DFT results

Q: What does MACE-MPA-0+D3(BJ) (machine-learned potential) give for Cu substituting for Ge in chalcopyrite ZnGeP2 (space group I-42d) (1 in 8)?
A: The ΔE$_{sub}$ is 1.02 eV.

Q: What does DFT (LDA) give for monoclinic Ca1 N4 Na1 Ta2 (space group P2/m, No. 10)?
A: The near-Fermi-level density of states (DOS, window half-width ≈ 0.4 eV) is 0.257 states/eV per atom.

Task: estimate the EAM (force field) result for tetragonal Au1 Cu4 (space group I4/mmm, No. 139) (remark: doubtful: it relaxed to a cell whose proportions differ from the given one's by over 8%).
Answer: elastic stiffness constant C$_{44}$ 86.38 GPa, polycrystalline Poisson's ratio ν (Hill average) 0.361, longitudinal sound speed in the polycrystalline material 4.531 km s⁻¹, polycrystalline transverse sound velocity 2.113 km s⁻¹ and elastic-constant Debye temperature T$_{D}$ 304.4 K

Task: estimate the DFT-HSE06 result for the (101) surface of Nb5WMn4 (space group P4/mmm) (12.0 Å film) (remark: doubtful: it includes the strain energy of another functional's geometry).
Answer: E$_{surf}$ 1.92 J/m²

Task: estimate the HLE16 result for a (100)-oriented surface of orthorhombic Br3 K1 Sn1 (space group Cmcm, No. 63) (8.6-Å-thick slab).
Answer: conduction band minimum below the vacuum level 3.51 eV

Q: What does r2SCAN+rVV10 give for monoclinic Al4 Se3 Si4 Te1 (space group Pm, No. 6)?
A: The hole effective mass (harmonic mean over directions) is 0.410 mₑ, the Hill shear modulus is 22.69 GPa, the Hill Young's modulus E$_{H}$ is 56.49 GPa, the energy of mixing ΔE$_{mix}$ (reference states: AlSiTe and AlSiSe, both in space group R$\bar{3}$m) is 5.107 meV per atom and the polycrystalline Poisson's ratio ν (Hill average) is 0.245.

Task: estimate the DFT-r2SCAN result for a neutral sulfur vacancy defect (site 3 of 3) in monoclinic S5 Te1 Zn6 (space group C2, No. 5) (36 atoms per supercell).
Answer: theoretical widest gap in the density of states around E$_{F}$ 2.344 eV and theoretical E$_{LUMO}$ − E$_{HOMO}$ 2.344 eV

Task: estimate the MACE-MPA-0 (machine-learned potential) result for tetragonal Hf1 Si4 Ta4 V1 (space group P4/m, No. 83).
Answer: Hill shear modulus 120.2 GPa, Hill Young's modulus E$_{H}$ 300.3 GPa, largest normal-mode wavenumber at the simulation cell's Brillouin-zone center 423.8 1/cm, energy of mixing ΔE$_{mix}$ (reference states: VTa$_{2}$Si$_{2}$ and HfTa$_{2}$Si$_{2}$, both in space group P4/mbm) 12.93 meV per atom, polycrystalline Poisson's ratio ν (Hill average) 0.249 and longitudinal sound speed in the polycrystalline material 5.601 km s⁻¹